DFT results

compound & symmetry & functional & average first-shell bond length around the H site [angstrom] \\
\hline
Pb2PtMoH12 & C2/m & DFT (PBE) & 1.744 \\